DFT results

formula, symmetry, system, method, remark, result
tetragonal CsCl2, I4/mmm, -, DFT (r2SCAN), -, atomic volume 39.5 Å³ per atom
tetragonal ordered In0.5Ga0.5Sb, P-4m2, +1.8% shear strain between [110] and [001], DFT (PBEsol), without LO-TO splitting, highest optical phonon frequency at Γ 206 cm⁻¹